NbTeS4 in C2/m, monoclinic | rVV10 (remark: doubtful: the cell and its end members may not have kept one structure) | energy of mixing from TeS2 and NbS2 in the C2 structure: 76.33 meV/atom